Simulation summary

Li₅CuO₄ (C2/m), substitutional Ag impurity at the Cu site (Ag_Cu), 1 of 7 replaced by BEEF-vdW (remark: doubtful: it includes the strain energy of another functional's geometry) → substitution energy 1.08 eV
CsHgBrI2 (P21/m), (010) surface, 10.1 Å film by r2SCAN → γ_surf 0.08 J/m^2